Computed values

crystal, space group, case, theory, remark, result, lab value
Hf₆Ge, Pbcm, -, "the learned potential PET-MAD, at its own relaxed structure and not DFT's", -, "equilibrium volume predicted by a machine-learned interatomic potential 21.40 Å³ per atom; E_f (MLIP energies, MLIP-relaxed geometries) -0.205 eV/atom; energy relative to competing phases from a machine-learning potential at its own optimized geometries 102 meV/atom", -
AuScTe3, P1, -, r2SCAN+rVV10, -, calculated density 7.34 g cm⁻³; ΔE vs. competing phases 64 meV/atom; cohesive energy (E_coh) 3.80 eV/atom; DOS at EF 0.23 per eV per atom, -
Co₂MnSi, Imm2, -, r2SCAN meta-GGA, -, modulus of rigidity (G) 95 GPa; Young's modulus E 240 GPa, -
Sn₃N₂, P3̄m1, -, r2SCAN+rVV10, -, formation energy per atom 0.07 eV/atom, -
Fe2AlMoO6, R3, -, HSE06 hybrid DFT, -, formation energy per atom -2.06 eV/atom, -
TiMo₄Ga₂, R3̄m, -, r2SCAN meta-GGA, -, magnetization M 0.00 μB per atom, -
CdFeInTiO₆, Pmn2₁, -, r2SCAN+U, -, modulus of rigidity (G) 57 GPa; Young's modulus E 153 GPa, -
ScGaO, P21/c, -, r2SCAN meta-GGA, -, magnetization M 0.00 μB per atom, -
Mn₂Ir, I4₁/amd, (116) surface, r2SCAN meta-GGA, -, E_surf 2.03 J/m², -
GaCrGeS₅, Cmc2₁, -, r2SCAN+rVV10, -, formation energy per atom -0.70 eV/atom, -
Bi₂ZrO₅, P2₁/c, -, r2SCAN+rVV10, -, calculated Eg^dir 2.24 eV, -
MoMn, Pm3̄m, -, r2SCAN meta-GGA, -, calculated density 8.82 g cm⁻³; ΔE vs. competing phases 226 meV/atom; cohesive energy (E_coh) 4.20 eV/atom; DOS at EF 1.09 per eV per atom, -
Co3Sn3As4, Im-3m, -, r2SCAN+rVV10, -, max. atomic moment 0.89 μ_B; saturation magnetization 0.17 T; magnitude of the spin polarization at the Fermi level 24 %; energetic preference for ferromagnetism over the lowest-lying alternative ordering 20 meV per magnetic atom, -
LaNi₂O₃(NO₂), P1̄, -, r2SCAN+U, -, max. atomic moment 1.62 μ_B; saturation magnetization 0.00 T; energetic preference for ferromagnetism over the lowest-lying alternative ordering -41 meV per magnetic atom, -
NaCr₄N₄, I4/m, -, r2SCAN meta-GGA, -, volume per atom 10.4 Å³ per atom, -
SiBr₄, Pbcn, -, HSE06 hybrid DFT, -, calculated energy band gap 5.39 eV, -
In2TaO5, P-1, -, r2SCAN meta-GGA, -, calculated energy band gap 2.06 eV, -
Gd2MoO5, P42/m, -, r2SCAN meta-GGA, -, max. atomic moment 6.84 μ_B; saturation magnetization 0.00 T; energetic preference for ferromagnetism over the lowest-lying alternative ordering -3 meV per magnetic atom, -
wurtzite MgSe, P63mc, -, diffusion Monte Carlo on cohesion (with LDA's fixed nodes), -, atomisation energy per atom calculated with diffusion QMC 3.58 eV/atom, MgSe (phase not stated): cohesive energy = 662 kJ/mol (heats of formation)
SiNF, Pca2₁, -, "diffusion Monte Carlo on cohesion (with LDA's fixed nodes, against r2SCAN)", -, DMC correction to the cohesive energy 0.05 eV/atom, -
K2Mn(CO3)2(O2), P-1, -, r2SCAN+U, -, calculated energy band gap 0.59 eV, -
Ti15CrC8, R3m, -, DFT (PBEsol), -, magnetization M 0.00 μB per atom, -
K₂TaTcO₅F, Cmmm, -, r2SCAN meta-GGA, -, max. atomic moment 1.32 μ_B; saturation magnetization 0.00 T; energetic preference for ferromagnetism over the lowest-lying alternative ordering -429 meV per magnetic atom, -
Ra₂BaWO₆, Fm3̄m, (100) surface, r2SCAN meta-GGA, perhaps lowered by a distortion, E_surf 0.68 J/m², -
Mn3AlAs3, P42/mnm, -, r2SCAN+rVV10, -, max. atomic moment 4.01 μ_B; saturation magnetization 0.00 T; energetic preference for ferromagnetism over the lowest-lying alternative ordering -410 meV per magnetic atom, -
NiCr2ZrO6, Pna21, -, r2SCAN+U, -, calculated Eg^dir 2.62 eV, -
Ba₃Cr₂MnRu₃H₁₈, Cc, -, r2SCAN meta-GGA, -, max. atomic moment 3.70 μ_B; saturation magnetization 0.00 T; energetic preference for ferromagnetism over the lowest-lying alternative ordering -26 meV per magnetic atom, -
LaTiBi, P4/nmm, (111) surface, r2SCAN meta-GGA, -, E_surf 0.80 J/m², -
CuAg₂P, Cmmm, -, r2SCAN+rVV10, -, volume per atom 17.0 Å³ per atom, -
MgHgZn₂S₄, I4̄, (103) surface, r2SCAN meta-GGA, -, E_surf 0.65 J/m², -
Y₃CuO₅, P1̄, -, r2SCAN meta-GGA, -, magnetization M 0.00 μB per atom, -
VNiRh4Ga2, P4/mmm, -, DFT (PBEsol), -, calculated density 10.52 g cm⁻³; DOS at EF 0.66 per eV per atom, -